At the r²SCAN ΔSCF on r²SCAN+rVV10 geometries level, a C atom (bonded to 3 H and C; one of 3 alike) of intact adsorbed (2,4-dimethylpentadienyl)(ethylcyclopentadienyl)ruthenium on pristine RuAl (110) facet (surface coverage 1.00 nm⁻²) (remark: its lab check passed, but had no case like this; partly dissociated, with a bond stretched by over 18%) shows a BE(C 1s) relative to the Fermi edge with single-line experimental calibration of 284.93 eV. According to PBEsol ΔSCF on r²SCAN+rVV10 geometries, a C atom (in C9H24HfN3; bonded to 2 H, N and C; one of 3 alike) of the adsorbed product of the step Hf(NEtMe)4 → Hf(NEtMe)3* + NEtMe* on bare wurtzite ZnO(10-10) (coverage 0.75 per nm²) (remark: its lab check passed, but had no case like this; the product may have lower forms) has a C 1s core-level binding energy (CLBE, from the surface's pre-adsorption vacuum level, aligned to one measured peak) of 290.77 eV. According to r²SCAN ΔSCF on r²SCAN+rVV10 geometries, a C atom (in C8H21N2Si; bonded to 3 H and C; one of 4 alike) of reacted SiH2(NEt2)2 (split into C8H21N2Si (on Co and Si) and H (on Co)) on CoSi₂(111) without adsorbates, its outer trilayer consisting of one Co plane between two Si planes (surface coverage 0.91 nm⁻²) (remark: its lab check passed, but had no case like this; other products may be lower; the hole is probably overscreened in this small cell) has a BE(C 1s) relative to the Fermi edge with single-line experimental calibration of 285.17 eV. At the HSE06 ΔSCF on r²SCAN+rVV10 geometries level, a C atom (bonded to 3 H and Al; one of 2 alike) of gaseous chlorodimethylaluminium (AlMe2Cl) (gas phase, single molecule) (remark: its lab check passed, but lacked some of these elements) shows a binding energy Eb of the carbon 1s level with respect to the vacuum level on a scale anchored to one measured peak of 289.94 eV and a ΔBE(C 1s) vs. gas-phase CH₄ (reference C bonded to 4 H) of -0.90 eV.